According to transition-state theory on rev-vdW-DF2//r²SCAN+rVV10, the reaction RuO4 → RuO4* (between the inhibitors) at a full inhibitor layer of acetylacetone (enol) (bound by Hacac → C5H7O2* + ½ H2; 3.4 per nm²) on clean TiN (100) facet (surface cell area 1.78 nm², p = 10 Pa) (remark: not checked against measurements; each molecule is taken to wait as the bound ion; from a constrained structure, not a true saddle; its electronic state is in doubt; other bonds change too; the adsorbed precursor is ionized, so this holds only at about one per cell; the top may be a constrained point on the way into the layer; with estimated vibrations) has a log10 of the net rate per site in s⁻¹ at 150 °C, ignoring competing reactions of -1.5, a log10 of the net rate per site in s⁻¹ at 250 °C, ignoring competing reactions of 1.0 and a log10 of the net rate per site in s⁻¹ at 350 °C, ignoring competing reactions of 1.8.
At the ωB97M-V//ωB97X-D3(BJ) level, the gas-phase dissociation OEt → MeCHO + H (parent molecule: ethoxyl radical) (remark: not checked against measurements; a structure keeps a stray imaginary mode) shows a 0 K bond dissociation energy of 0.72 eV.
According to RPBE//r²SCAN+rVV10, the ligand transfer O* + TiF4 → O-TiF3* + F*, which hands F to a top Hf atom (originally bonded to 5 O) on amorphous HfO2 with an unpassivated surface (lateral cell area of 1.19 nm²) (remark: not checked against measurements; a higher saddle may lie on the way; a ligand has nearly transferred in the adsorbed state; one patch of a glass that a learned potential made) has a barrier height measured from the adsorbed state of 0.83 eV.
According to r²SCAN ΔSCF on r²SCAN+rVV10 geometries, a surface O atom (bonded to 5 Al; 2.2 Å below the adsorbate-free surface's top heavy atom; one of 2 alike) beside reacted SiF2 (split into Si (on O) and 2 × F (on Al)) on bare α-Al2O3(0001) (coverage 0.73 per nm²) (remark: its lab check passed, but had no case like this; other products may be lower) has a binding energy E_b of the oxygen 1s level with respect to the vacuum level of the surface without adsorbates (calibrated to one measured line) of 535.71 eV, a XPS chemical shift of O 1s from the substrate component of 0.37 eV, an O 1s CLS in the initial-state approximation, relative to the substrate peak of 0.40 eV and a final-state (screening) contribution to the O 1s binding energy shift from the substrate line of -0.03 eV.
At the transition-state theory on rev-vdW-DF2//r²SCAN+rVV10 level, GeH4 adsorbed on p(2×2) asymmetric-dimer structure of clean Si0.5Ge0.5(100) (lateral cell area: 1.22 nm²) (remark: not checked against measurements; one random arrangement of the alloy) shows an Arrhenius activation energy E_a,des for desorption of the intact molecule, T = 250 °C of 0.29 eV, a common logarithm of k_des in s⁻¹ for the molecularly adsorbed species leaving intact at 150 °C of 11.4, a common logarithm of k_des in s⁻¹ for the molecularly adsorbed species leaving intact at 250 °C of 12.1, a common logarithm of k_des in s⁻¹ for the molecularly adsorbed species leaving intact at 350 °C of 12.5 and a common logarithm of k_des in s⁻¹ for the molecularly adsorbed species leaving intact at 450 °C of 12.8.
At the r²SCAN+rVV10 level, a surface Ir atom (bonded to 9 Ir, and to 2 C of the adsorbate; 0.1 Å above the adsorbate-free surface's top heavy atom; one of 2 alike) beside intact adsorbed pyridine on pristine iridium (111) substrate (adsorbed at a surface density of 0.98 × 10¹⁴ per cm²) shows a smallest bond length d(Ir–Ir) of 2.66 Å, a maximum Ir–Ir bond length of 2.89 Å, a distance from Ir to the nearest C atom of the adsorbate of 2.18 Å and a longest surface–adsorbate Ir–C bond of 2.20 Å.
At the r²SCAN level, Lu3Pd2Ga9 [Immm] (r2SCAN-optimized geometry with lattice parameters a < b < c) shows a ballistic conductance per unit area across the (111) plane of 0.225 ×10¹⁵ S/m².
According to LAK on r²SCAN geometries, an O atom (bonded to 2 Ga and 1 Zn; 3.29 Å from the defect) at an O vacancy holding one H (charge -1; as H on metal; the missing O was bonded to 1 Ga and 2 Zn; nearest metals Zn at 1.9 Å, Ga at 2.0 Å, Zn at 2.1 Å, Ga at 2.6 Å and Zn at 2.9 Å) in amorphous InGaZnO4 (remark: such values missed their lab check; a learned potential made the glass; metals trap two of the electrons, and in HSE06 such forms are almost never as stable as charge +1; includes a lasting rearrangement of the glass) has a C_Q (e²qQ/h) of ¹⁷O of 4.61 MHz.
According to LAK on r²SCAN geometries, an O atom (bonded to 3 In; 3.38 Å from the defect) at an O vacancy (charge 0; the missing O was bonded to 2 In and 1 Ga; nearest metals In at 2.2 Å, In at 2.3 Å, Ga at 2.9 Å, In at 3.0 Å and Zn at 3.4 Å) in amorphous phase of In-Ga-Zn-O with 2:3:1 cation stoichiometry (remark: such values missed their lab check; a learned potential made the glass; it may ionize in a larger cell; the sign means little, as η is near 1) has a C_Q (e²qQ/h) of ¹⁷O of -3.94 MHz.
According to ωB97M-V//ωB97X-D3(BJ), gaseous Mo(NH3) (name: amminemolybdenum) (remark: not checked against measurements; the ion is at best metastable) has an E(neutral) − E(anion) at the anion's equilibrium geometry of 0.33 eV.
According to r²SCAN+rVV10, the reaction Si-CH3 + HBr → Si-Br + CH4 of one molecule with one Si-CH3 bond in amorphous SiCN:H with a hydrogen content of 39 at.% (simulation cell Si36N22C28H54) (a single 1.88 Å bond, picked for its low TS energy, between the attacked Si (bound to 1 N, 3 C) and the leaving C (bound to 3 H, 1 Si, angles to the bond 106°, 112°, 116°)) (remark: the glass is a bond-switching model) has a ΔE_ZPE (free gas + empty glass → pre-reactive complex) of 0.05 eV, a change in zero-point energy from the isolated gas molecule and empty glass to the transition state of 0.01 eV and a ΔZPE of reaction (free gas + empty glass → reacted glass + gas-phase by-product) of 0.08 eV.
According to r²SCAN+rVV10, a surface Cu atom (bonded to 9 Cu, and to O of the adsorbate; 0.1 Å above the adsorbate-free surface's top heavy atom) beside intact adsorbed acetone on pristine copper (111) substrate (adsorbed at a surface density of 1.14 × 10¹⁴ per cm²) has a smallest bond length d(Cu–Cu) of 2.53 Å, a maximum Cu–Cu bond length of 2.56 Å and a Cu–O(ads) bond length of 2.07 Å.
At the rev-vdW-DF2 level, the bond scission of adsorbed CH3CH(C)NCHC that gives CH3C(C)NCHC* and H* on nickel (111) (remark: not checked against measurements) shows a reaction energy relative to isolated adsorbed species, without coadsorbate interactions of -0.48 eV.
At the BEEF-vdW on rev-vdW-DF2 geometries level, an ordered monolayer of the sulfonic acid C8H18O3S (R-SO3H → RSO3* + ½ H2, R = octyl) on pristine (110) facet of Mo (remark: this kind of calculation missed its lab check) shows a coverage Γ of lowest E per molecule (tested at 3.58, 4.09 and 4.77) of 4.09 molecules/nm².
According to ωB97M-V//ωB97X-D3(BJ), the gas-phase dissociation InCl(NEtMe)⁺ (rearranged) → In(NEtMe) + Cl⁺ (remark: not checked against measurements; the ion is at best metastable) has an energy of dissociation at 0 K of 8.44 eV.
At the r²SCAN+rVV10 level, the etch step (*Ge)(*GeH)2GeH + HF(g) + HF(g) → (*Ge)(*GeH)2GeF + HF(g) + H2(g) (HF replacing H, with a second HF as the proton's relay) on slab of Ge(110) whose top-layer atoms are each capped with one H (periodic slab with a lateral area of 1.36 nm²) shows a transition-state shift in the cell's outward dipole moment, referenced to the surface before the step of -0.42 e Å, a transition-state Hirshfeld charge of the reacting germanium atom of 0.18 e and a change in supercell dipole along the outward surface normal, from the pre-reaction surface to the post-reaction surface free of gaseous products of -0.16 e Å.
According to transition-state theory on HSE06-D3(BJ)//r²SCAN+rVV10, the reaction O-H* + WF6 → O-WF5* + HF at a full inhibitor layer of acetic acid (bound by AcOH + OH* → C2H3O2* + H2O; 3.4 per nm²) on OH-terminated amorphous SiO2 (4.1 OH nm⁻²) (surface cell area 1.45 nm², p = 10 Pa) (remark: not checked against measurements; one patch of a glass that a learned potential made; the slab has a lower form; with estimated vibrations) has a log10 of the forward rate constant from the adsorbed state (s⁻¹) at 400 °C of -4.7.
According to HSE, the (F_i–Au_Si) defect complex in diamond cubic silicon (net spin moment: 2 μB for charge 0, 1 μB for charge -1) (remark: it has rearranged away from the named sites; the spin is unsure; one vibration describes it poorly; such barriers missed their lab check, and real ones can be far lower) has an electron capture barrier E_b (classical, CCD, initial charge state q = 0) of 0.04 eV, an electron capture barrier from Marcus theory (initial charge state 0) of 0.00 eV and an activation barrier for capture of a hole at charge -1, Marcus model of 0.61 eV.
According to r²SCAN+rVV10, the Ruddlesden-Popper phase Sr2HfO4 ((001)-oriented film under +2% biaxial strain, space group P42/ncm) (remark: not checked against measurements) has an effective coordination number of Hf of 6, a largest hafnium shift from the ideal position of 0.00 Å and a largest oxygen shift from the ideal position of 0.43 Å.
At the RPBE on rescaled r²SCAN geometries level, a free-standing 0.64 nm thick (0001) film of ruthenium metal [P6_3/mmc] (slab of 3 atomic layers, ordered O adlayer (7.9 atoms/nm²) on the top surface) (remark: this method missed its lab check on elements' work functions) shows a (Φ_top + Φ_bottom)/2 of 5.11 eV.
According to HSE06-D3(BJ)//r²SCAN+rVV10, the reaction Al* + 3 F* + 2 Sn(acac)2(g) → AlF(acac)2(g) + 2 SnF(acac)(g) at the added Al atom (originally bonded to 5 F) on α-AlF3(01-12) + 1 AlF3 (lateral cell area of 1.92 nm²) (remark: r2SCAN+rVV10 missed its lab check on which materials etch) has an energy of the overall reaction per atom removed of 1.64 eV.
According to ωB97M-V//ωB97X-D3(BJ), gas-phase fragmentation of the ZrCl3Br⁻ anion to Cl⁻ and neutral ZrCl2Br (remark: not checked against measurements) has an energy of dissociation at 0 K of 3.02 eV.
At the ωB97X-D3(BJ) level, gaseous ZnMeBr⁺ (doublet, cation of: bromo(methyl)zinc) shows a charge on the Zn atom from Hirshfeld population analysis (HPA) of 0.71 e, a Hirshfeld fragment charge of the CH3 ligand of 0.35 e, a charge on the Br atom from Hirshfeld population analysis (HPA) of -0.06 e, a Hirshfeld spin population on the Zn atom of 0.17, an integrated Hirshfeld spin density on the methyl group of 0.71 and a Hirshfeld spin population on the Br atom of 0.11.
According to r²SCAN+rVV10, the band of the symmetric N-H stretch of weakly hydrogen-bonded NH2 bonded to Ga (6 modes per cell) on GaN(0001) with NH2 and NH3 coadsorbed in a 3:1 ratio and occupying all top-layer Ga sites (lateral cell size 1.0 nm²) (remark: the slab has an unscreened polarization field) has a minimum harmonic wavenumber among the band's modes of 3430 cm^-1 and a harmonic vibrational frequency of the band's highest mode of 3457 cm^-1.
According to rev-vdW-DF2, Nb2P [Pmma] (remark: not checked against measurements) has a ΔG_f(200 °C) in the harmonic approximation, relative to solid Nb and black P of -0.819 eV atom⁻¹, a ΔG_f(300 °C) in the harmonic approximation, relative to solid Nb and black P of -0.812 eV atom⁻¹ and a ΔG_f(400 °C) in the harmonic approximation, relative to solid Nb and black P of -0.805 eV atom⁻¹.
At the DFT-LDA level, anatase TiO2 with 1 Ca for Ti and 2 F for O in 16 formula units (lowest arrangement found, stress-free, space group P-4m2, the ideal anatase cell's axes a ≤ b) (remark: not checked against measurements) shows a cell length a of 3.749 Å, a lattice parameter b of 3.749 Å, a c-axis length of 9.786 Å and a volume per formula unit of 34.38 Å^3.
According to B2GP-PLYP-D3(BJ)//ωB97X-D3(BJ), the electron-induced loss of a singly charged hydrogen cation from gas-phase BH3(CO) leaving neutral BH2(CO) and 2 free electrons (remark: not checked against measurements) has a thermochemical onset at 0 K of 16.80 eV.
According to ωB97M-V//ωB97X-D3(BJ), the electron-induced loss of a singly charged oxygen cation from gas-phase IrO2(OH)2 leaving neutral IrO(OH)2 and 2 free electrons (remark: not checked against measurements) has a thermochemical onset at 0 K of 16.72 eV.
According to HSE06 ΔSCF on r²SCAN+rVV10 geometries, an F atom (bonded to B; one of 3 alike) of intact adsorbed BF3 on β-Si3N4(0001) with 6.0 NH2 and 6.0 NH per nm² (coverage 0.67 per nm²) (remark: its lab check passed, but had no case like this) has a binding energy E_b of the fluorine 1s level with respect to the vacuum level of the surface without adsorbates (calibrated to one measured line) of 689.69 eV.
According to r²SCAN + T-matrix and Boltzmann transport, interstitial Al in BN [F-43m] (charge +3, no free-carrier scattering, 1e20 defects/cm³) (remark: this method missed its lab check on dopants that give free carriers; the defect's scattering is probably a little low) has a mean defect-induced phonon scattering rate at 3 THz of 0.56 ns⁻¹, a mean defect-induced phonon scattering rate at 4 THz of 1.9 ns⁻¹, a mean defect-induced phonon scattering rate at 6 THz of 13 ns⁻¹, a mean defect-induced phonon scattering rate at 8 THz of 67 ns⁻¹, a mean defect-induced phonon scattering rate at 12 THz of 360 ns⁻¹ and a mean defect-induced phonon scattering rate at 16 THz of 300 ns⁻¹.
At the HSE level, the B_Se defect in orthorhombic germanium monoselenide (remark: this charge state isn't settled) shows a shortest B–Ge bond length, q = -3 of 2.06 Å and a Δr(B) from the lattice site, q = -3 of 0.30 Å.
At the B2GP-PLYP-D3(BJ)//ωB97X-D3(BJ) level, the gas-phase ion-pair formation e⁻ + BEtCl → BCl⁻ + C2H5⁺ + e⁻ (remark: not checked against measurements) shows a thermochemical onset at 0 K of 10.83 eV.